Calculated properties

r2SCAN+rVV10 gives the reaction [C6H5S]* + Mo(CO)6 → [C6H5S]Mo(CO)5* + CO at a full inhibitor layer of benzenethiol (bound by PhSH + NH2* → C6H5S* + NH3; 3.4 per nm²), less one molecule per cell, on amorphous Si$_3$N$_4$ surface with 4.3 NH$_2$ nm⁻² and 4.3 NH nm⁻² (slab cell with a surface area of 1.16 nm²) (remark: not checked against measurements; from a constrained structure, not a true saddle; its edge-sharing tetrahedra may be unusually reactive; one patch of a glass that a learned potential made; the slab has a lower form) a transition-state energy relative to the separated reactants of 1.73 eV and an activation energy from the adsorbed state of 2.22 eV.

rev-vdW-DF2//r2SCAN+rVV10 predicts that the reaction Ru(acac)2(CO)2 → Ru(acac)2(CO)* + CO (Ru(acac)2(CO)2 = bis(acetylacetonato)dicarbonylruthenium) at a full inhibitor layer of (dimethylamino)trimethylsilane (bound by SiMe3(NMe2) + H* → SiC3H9* + C2H7N; 2.8 per nm²) on amorphous SiO$_2$ with 4.1 OH per 100 Å² of surface (slab cell with a surface area of 1.45 nm²) (remark: not checked against measurements; a higher saddle may lie on the way; from a constrained structure, not a true saddle; one patch of a glass that a learned potential made; the slab has a lower form) has a transition-state energy relative to the separated reactants of 2.64 eV, an activation energy from the adsorbed state of 3.38 eV and a transition-state energy difference between the inhibited and uninhibited surfaces (inhibited − uninhibited, each at its best site) of 1.73 eV.

optB88-vdW//r2SCAN+rVV10 predicts that the reaction HfCl4 → HfCl3* + Cl* at a full inhibitor layer of iodoethane (bound by EtI → C2H4* + I* + ½ H2; 2.5 per nm²) on Ru (0001), bare (slab cell with a surface area of 1.57 nm²) (remark: not checked against measurements; an unconfirmed saddle; the inhibitors move aside, over an unknown barrier) has a transition-state energy relative to the separated reactants of 0.42 eV, an activation energy from the adsorbed state of 0.84 eV and a transition-state energy difference between the inhibited and uninhibited surfaces (inhibited − uninhibited, each at its best site) of 2.66 eV.